## B4 CaO with 1 Be_Ca per 16 f.u., zero applied stress
HSE06 on r²SCAN+rVV10 geometries results
remark: not checked against measurements; the wurtzite cell's phonons weren't tested
total energy referenced to the rock-salt polymorph: 142.2 meV per formula unit